ωB97M-V/SMD//B3LYP-D4 gives aqueous Y-O scission with HF2⁻ as the etching species (YCl2(H2O)-OY(OH)2(H2O) cluster for Y2O3) (extra explicit H2O: 3, etchant: 1 mol/L, path: alternative to lowest found, mechanism: metal binds incoming group first) (remark: this method missed its lab check; the metal has fewer neighbors than in many solids, so may react far more easily than its film; the metal may hold too few waters; ωB97M-V's barriers on metals are below measured ones; forms with a further bridge, which can be much lower, were left out) a free energy of activation ΔG_act (25 °C, max. rise from reactants or any prior minimum) of 54.1 kJ/mol. hybrid DFT (HSE06) predicts that V_O with 2 added F near the m-HfO2(001)/a-SiO2 interface (2.0 Å from interface 1 on the amorphous SiO2 side) (remark: one site in one model) has a total spin magnetization in charge state 0 of 0.00 μ_B. DFT (r2SCAN) predicts that a Ga atom (bonded to 5 O; to 4 O without the defect; 2.69 Å from the defect) at an O vacancy (charge 0; the missing O was bonded to 2 Ga and 1 Zn; nearest metals Ga at 1.3 Å, Zn at 1.9 Å, Ga at 2.7 Å, Zn at 2.8 Å and In at 3.4 Å) in amorphous In-Ga-Zn oxide (In:Ga:Zn = 2:1:2) (remark: not checked against measurements; a learned potential made the glass; includes a lasting rearrangement of the glass; with the core hole its sign may differ) has an initial-state ΔBE(Ga 1s) vs. the Ga mean in the defect-free film of 0.55 eV and a Ga 1s binding energy shift in the initial-state approximation, relative to the same atom without the defect of 0.45 eV. r2SCAN ΔSCF on r2SCAN+rVV10 geometries predicts that a C atom (bonded to H and 2 C, and to Mo of the surface; one of 2 alike) of intact adsorbed CpH on pristine molybdenum (110) substrate (adsorbed at an areal density of 0.89/nm²) (remark: not checked against measurements) has a core-level C 1s binding-energy shift (relative to C bonded to H and 2 C in gaseous CpH, C-C 1.35 to 1.46 Å, after adding the adsorbate-free surface's work function) of -1.25 eV, an initial-state part of the C 1s shift (relative to C bonded to H and 2 C in gaseous CpH, C-C 1.35 to 1.46 Å, after adding the adsorbate-free surface's work function) of 1.95 eV and a final-state (screening) part of the C 1s shift (relative to C bonded to H and 2 C in gaseous CpH, C-C 1.35 to 1.46 Å, after adding the adsorbate-free surface's work function) of -3.20 eV. transition-state theory on rev-vdW-DF2//r2SCAN+rVV10 predicts that the reaction SiH2Cl2(g) → SiHCl2* + H* (dissociative adsorption) at the two atoms of one dimer (bare Si and bare Si) on clean strained-Si (001) surface (2×1, +1.5% in-plane strain) (A = 2.44 nm² per surface cell) (remark: r2SCAN+rVV10 missed its lab check on barriers) has a log10 k (s⁻¹) for barrier crossing from the adsorbed state, 800 °C of 10.4 and a log10 k (s⁻¹) for barrier crossing from the adsorbed state, 1000 °C of 10.6. optB88-vdW on rev-vdW-DF2 geometries gives an ordered monolayer of the thiol C11H24S (R-SH → RS* + ½ H2, R = undecyl) on pristine (111) facet of Ir (grafting density 3.93 molecules/nm², 1 per simulation cell) (remark: not checked against measurements; noisy by about 0.05 eV) a bare-surface work function Φ_0 of 5.76 eV. rev-vdW-DF2 gives the step in which adsorbed Pt(CH2CHCH2) and adsorbed O react to give adsorbed Pt(CH2CHCH) and adsorbed OH on Pt(111) a r(C···H) of the scissile bond in the transition structure of 1.38 Å, a H-O bond length in the transition state (forming bond) of 1.25 Å, a magnitude of the imaginary vibrational wavenumber at the saddle point, slab kept rigid of 1471 cm^-1, a transition-state net Bader charge of the adsorbate of -0.42 e and an E_ZPE(TS) − E_ZPE(IS) of -0.16 eV. DFT (r2SCAN) predicts that an In atom (bonded to 6 O; 3.47 Å from the defect) at an O vacancy holding two H (charge 0; as two H on metals; the missing O was bonded to 1 In, 2 Ga and 1 Zn; nearest metals Ga at 1.7 Å, Zn at 1.8 Å, In at 2.2 Å, Ga at 3.1 Å and In at 3.7 Å) in a-InGaZnO (In:Ga:Zn = 2:1:1) (remark: not checked against measurements; a learned potential made the glass; with the core hole its sign may differ) has an initial-state ΔBE(In 1s) vs. the In mean in the defect-free film of -0.24 eV and an In 1s binding energy shift in the initial-state approximation, relative to the same atom without the defect of -0.41 eV. r2SCAN + harmonic transition-state theory gives a Ga dangling bond (backed by three N) near the interface of SiO2 on the polar faces of Al0.25Ga0.75N (0.6 Å into the Al0.25Ga0.75N from interface 1, the metal face, (0001), of Al0.25Ga0.75N against SiO2, total charge 0, reaction: among the atoms of Ga• + H2O, a step that breaks Ga-O and O-H and forms Al-O, Ga-H, Ga-O and Ga-O) (remark: one path at one site in one model; a more direct path may be much lower; may include a change elsewhere in the stack; the reactants have a lower arrangement; only H's modes are counted, with one too many at the saddle; no tunnelling; not checked against measurements) a KIE (k_H/k_D) of the forward reaction at 125 °C of 4.3 and a KIE (k_H/k_D) of the forward reaction at 400 °C of 2.0. HSE06-D3(BJ)//r2SCAN+rVV10 predicts that the reaction Al (second layer) + Si (top layer) → Al (top layer) + Si (second layer) (direct exchange between the top two layers; the two bonded atoms swap places directly, with no adatom or vacancy to help) on clean Si(001)-2×1, strained by −3.0% in its plane (2.22 nm² cell) (remark: not checked against measurements; its electronic state is in doubt; the reference surface relaxed to a lower form) has a ΔE‡_rev, largest rise from a minimum to a saddle of 1.67 eV. DFT (r2SCAN) gives Rh at an interstitial site in Ta (space group #136) (remark: not checked against measurements) a dissolution energy of Rh, referenced to bulk Rh of 1.70 eV. harmonic transition-state theory on r2SCAN+rVV10//rev-vdW-DF2 predicts that scission of surface-bound CH2C into surface-bound CH2 and a carbon adatom on the Co/Si termination of CoSi2(110) (remark: the same calculation in rev-vdW-DF2 missed its lab check on barriers) has a decadic logarithm of the forward rate coefficient in s⁻¹ at 200 °C of -2.5, a decadic logarithm of the forward rate coefficient in s⁻¹ at 300 °C of 0.2, a decadic logarithm of the forward rate coefficient in s⁻¹ at 400 °C of 2.1 and a log₁₀(k_−1/s⁻¹), reverse step, per site with θ = 1 for each reacting adsorbate, T = 300 °C of -1.3. LDA on r2SCAN+rVV10 geometries gives a shorted Hf0.5Zr0.5O2-based FeCAP (Pca21 phase, (111) orientation) with Pt(111) electrodes (6 cation planes thick, ordered alloy, fcc Pt strained to fit the film, abrupt single-domain model, polarization counted from cubic fluorite, with 1/2 N added for each outermost cation at its top interface, at the top electrode) (remark: the same calculation in r2SCAN+rVV10 missed its lab check; an electrode reconstructed; includes any change in the interface's bonding) an electron barrier change ΔΦ_n upon polarization switching (away from the electrode minus toward it) of 0.69 eV. ωB97X-D3(BJ) predicts that the product complex of the gas-phase ligand exchange NiHCl + AlH3 → NiH2 + AlH2Cl (triplet) has a S − S(separated reactants) at 298 K and 1 bar of -142.8 J/(mol K), a d(Ni–Al) of the additional bond between the reactants of 2.42 Å, an order of the additional nickel-aluminum bond between the two reacting species from Mayer analysis of 0.46, a d(Ni–H) of the additional bond between the reactants of 1.66 Å, an order of the additional nickel-hydrogen bond between the two reacting species from Mayer analysis of 0.46 and a Hirshfeld fragment charge (first reactant) of -0.07 e. optB88-vdW on rev-vdW-DF2 geometries predicts that an ordered monolayer of the carboxylic acid C7H6O2 (R-COOH → RCOO* + ½ H2, R = phenyl) on pristine (0001) facet of Ti (grafting density 3.37 molecules/nm², 1 per simulation cell) (remark: this kind of calculation missed its lab check; r2SCAN+rVV10's magnetism here may be an artefact; such changes were mostly too negative; noisy by about 0.05 eV; a carboxylate has bent over, and binds through its carbon too; without spin, though the layer may be magnetic) has a work function shift ΔΦ on coating of -1.21 eV. DFT (r2SCAN) predicts that a Ga vacancy near the interface of HfO2 on GaN(0001) (6.1 Å into the GaN from interface 1, the Ga face, (0001), of GaN against HfO2, at a site bonded to 4 N, Fermi level at the VBM of GaN, against α-Ga) (remark: one site in one model; the defect moves or rebonds away from this site; not checked against measurements) has a formation energy (q = +3) of 6.68 eV and a formation energy (q = +2) of 7.10 eV.